compound & symmetry & system & functional & remark & largest shift of a host atom [Å] \\
\hline
Ga₄Zn₃Sr₂Si & P-4m2 & Siᵢ[0], 30-atom host supercell & DFT (r2SCAN) & - & 1.062 \\
Ni₃PtCa₂ & R-3m & Nᵢ[0], 24-atom host supercell & DFT (r2SCAN) & - & 0.281 \\
Sr3NiPtO6 & R-3c & neutral F interstitial, 44-atom cell & DFT (r2SCAN) & - & 0.461 \\
zinc silicon nitride & R3m & Siᵢ[0], 28-atom host supercell & r²SCAN+D3(BJ) & - & 2.957 \\
Ca2AsH & Cmcm & neutral Ca vacancy (8-fold site), 32-atom cell & DFT (r2SCAN) & - & 0.262 \\
LiMnSb & P4/nmm & neutral Sb interstitial, 24-atom cell & DFT (r2SCAN) & - & 2.606 \\
TiNbCAs & P63mc & neutral As interstitial, 32-atom cell & DFT (r2SCAN) & - & 0.403 \\
Sr₄NaB₃N₆ & Im-3m & Naᵢ[0], 28-atom host supercell & DFT (r2SCAN) & - & 0.338 \\
Ag₁₆Ca₆N & Im-3m & Agᵢ[0], 46-atom host supercell & DFT (r2SCAN) & - & 1.215 \\
VZrO₄ & P2/c & v_O[0] (3-fold site), 24-atom host supercell & DFT (r2SCAN) & - & 0.301 \\
Ru₂SnPbO₆ & R3 & V_Ru[0] (site 2 of 2), 30-atom host supercell & DFT (r2SCAN) & doubtful: a reported test of magnetic order or of stability may not show what is said of it & 1.501 \\
Mn3AlB4 & Pmmm & neutral Al vacancy, 32-atom cell & DFT-PBEsol & - & 0.085 \\
Zn₅Hg₃S₅Se₃ & P3m1 & Seᵢ[0], 48-atom host supercell & DFT (r2SCAN) & - & 1.171 \\
PbCoRuO₆ & P312 & Heᵢ[0], 27-atom host supercell & DFT (r2SCAN) & - & 0.089 \\
AlGa₃Sb₄ & P-4m2 & Fᵢ[0], 32-atom host supercell & DFT (r2SCAN) & - & 0.883 \\
YPd2Si & P63/mmc & neutral Pd interstitial, 32-atom cell & DFT (r2SCAN) & - & 0.268 \\